Calculated properties

[r²SCAN+SOC] YInF₆ in P4/mmm (remark: doubtful): direction-averaged hole mass mh (harmonic mean) = 3.596 mₑ
[mBJ] ScAuF₄ in R3̄m (remark: doubtful): direction-averaged hole mass mh (harmonic mean) = 7.779 mₑ
[PBE] MgZnSi₂N₄ in Pc, under biaxial strain of -1% in the (001) plane: direction-averaged hole mass mh (harmonic mean) = 1.116 mₑ, strain energy per atom = 2.352 meV/atom, mean in-plane normal stress in the tension-positive convention = -3.397 GPa
[PBE] Nd₂AlGaO₆ in R3̄, 15 GPa (remark: doubtful): direction-averaged hole mass mh (harmonic mean) = 6.748 mₑ